DFT results

crystal  functional  remark  result  experiment
I4/mmm Ca2ZnN2(110) on Pnna BiTaO4(110)  r2SCAN+rVV10  -  work of separation (WoS) 1.65 J/m2; d_min (film–substrate) 1.99 Å; interface dipole barrier -1.35 eV  -
Pm-3m ScPt(110) on Pm-3m HfRu(110)  r2SCAN+rVV10  -  work of separation (WoS) 4.04 J/m2; d_min (film–substrate) 2.76 Å; work function of ScPt minus that of HfRu -0.79 eV  -
GaAs (110) with a Si (110) overlayer  r2SCAN+rVV10 with HSE06 band edges  -  E_v(Si) - E_v(GaAs) -0.33 eV; E_c(Si) - E_c(GaAs) -0.52 eV  the interface of Si with GaAs: valence band offset = 0.05 eV (in size, (110) face, amorphous Si on GaAs(110), photoemission), conduction band offset = 0.19 eV (in size, (110) face, amorphous Si on GaAs(110), photoemission)
Nb3Al2C (110)/Ca3SnO (110)  r2SCAN+rVV10 with HSE06 band edges  this method failed a lab check: a barrier's change between two metals on one substrate  Schottky barrier to the conduction band 0.50 eV; Schottky barrier to the valence band -0.26 eV  -